{"compound": "CaNi5Al7", "space_group": "Imm2", "system": "neutral Al vacancy (next to 8 Al, 1 Ca and 5 Ni), 26-atom cell, from the pure elements", "method": "r²SCAN", "defect formation enthalpy ΔHf [eV]": 2.33}